Computed values

The point defect Ni_Ti in cubic SrTiO3 (1 in 8) was studied in PBEsol (remark: doubtful: it includes the strain energy of another functional's geometry), where its energy of substitution equals 8.37 eV. The point defect Cr_Zn in B1 ZnO (1 in 16) was studied in PBE, where its energy of substitution equals -0.13 eV. Within MACE-MPA-0+D3(BJ) (machine-learned potential), the point defect Br_Se in a sheet of WSSe (1 in 12) is found to have an energy of substitution of 0.51 eV. Within r²SCAN, the point defect Ge_Al (site 1 of 2) in In4Al2As5Sb (P1) (1 in 4) is found to have an energy of substitution of 1.67 eV. The point defect Cl_Se in GeSe2 (I-42d) (1 in 16) was studied in PBE, where its energy of substitution equals 0.19 eV. The point defect Ag_Au (site 1 of 3) in Au5CuSn6 (C2/m) (1 in 15) was studied in PBE+D3 (remark: doubtful: it includes the strain energy of another functional's geometry), where its energy of substitution equals 0.33 eV. Within MACE-MPA-0 (machine-learned potential), the point defect Ti_Ta in cubic KTaO3 (1 in 8) is found to have an energy of substitution of 1.48 eV. The point defect Au_Li in Li2Sn5 (P4/mbm) (1 in 8) was studied in PBE (remark: doubtful: it includes the strain energy of another functional's geometry), where its energy of substitution equals 0.70 eV. Within PBE+D3, S substituting for F in CaF2 (Fm-3m) (1 in 32) (remark: doubtful: it includes the strain energy of another functional's geometry) is found to have an energy of substitution of 7.05 eV. Within r2SCAN+D3(BJ), the point defect Cd_Al in ordered Ga0.5Al0.5P (P-4m2) (1 in 8) (remark: doubtful) is found to have an energy of substitution of 2.19 eV. Within AM05, the point defect W_Zr in Zr2CSe (R-3m) (1 in 14) (remark: doubtful: it includes the strain energy of another functional's geometry) is found to have an energy of substitution of 2.61 eV. Within PBE, the point defect C_Ge in ordered Si0.5Ge0.25Sn0.25 (R3m) (1 in 7) is found to have an energy of substitution of 0.99 eV. Within PBEsol+D3(BJ), the point defect In_Cd in CdZn5STe5 (P3m1) (1 in 4) (remark: doubtful: it includes the strain energy of another functional's geometry) is found to have an energy of substitution of 0.81 eV. The point defect Bi_Se in SnSSe (P-3m1) (1 in 8) was studied in MACE-MPA-0 (machine-learned potential) (remark: doubtful: it includes the strain energy of another functional's geometry), where its energy of substitution equals 1.48 eV. Within PBE, P substituting for C in LaB5C (P4mm) (1 in 4) (remark: doubtful) is found to have an energy of substitution of 2.03 eV. Within LDA, Ge substituting for Al (next to 6 Al and 6 V) in TiV3Al2C2 (P3m1) (1 in 8) (remark: doubtful: it includes the strain energy of another functional's geometry) is found to have an energy of substitution of -0.07 eV. The point defect Se_P (5-fold site) in AgP2 (P21/c) (1 in 16) was studied in PET-OMat-S (machine-learned potential), where its energy of substitution equals 0.49 eV. Within r2SCAN+D3(BJ), the point defect O_N in Sr2NCl (R-3m) (under +1% of biaxial strain in the (0001) plane, 1 in 7) (remark: doubtful: it includes the strain energy of another functional's geometry) is found to have an energy of substitution of -2.82 eV. The point defect Al_Si in ordered Si0.5Ge0.5 (P3m1) (1 in 18) was studied in vdW-DF-cx (remark: doubtful: it includes the strain energy of another functional's geometry), where its energy of substitution equals 0.32 eV. Within MACE-MPA-0 (machine-learned potential), Zn at the B position in zinc-blende boron phosphide (1 in 27) is found to have an energy of substitution of 2.14 eV. Within AM05, the point defect Nb_W (6-fold site) in CdZnW2O8 (P2) (1 in 4) (remark: doubtful: it includes the strain energy of another functional's geometry) is found to have an energy of substitution of 0.41 eV. Within PET-MAD-S 1.6 (machine-learned potential), B substituting for N in ZrN (P63/mmc) (under +0.8% of biaxial strain in the (0001) plane, 1 in 18) is found to have an energy of substitution of 3.03 eV. Al substituting for Sn in SnGe (P63mc) (1 in 18) was studied in PBEsol, where its energy of substitution equals 0.04 eV. The point defect Ta_Sn in SnGe2O6 (C2) (1 in 4) was studied in r2SCAN+D3(BJ)-ATM, where its energy of substitution equals -3.16 eV.